Computed values

compound & space group & case & method & remark & electron band mass [m_0] \\
\hline
As1 Cd2 Cs4 Mg2 Sb3 & Fmm2 & - & PBEsol & doubtful: the gap is so narrow that the bands may be inverted & 0.16 \\
Au1 Ge1 In1 Se4 & I$\bar{4}$ & on the lattice of AgInGeSe4 & GAM & - & 0.10 \\
Mg3WN4 & C2/m & +0.5% biaxial strain in the (001) plane & mTASK & - & 1.33 \\
Bi1 O4 Ta1 & P2/c & on the lattice of InTaO4 & r2SCAN+rVV10 & - & 0.89 \\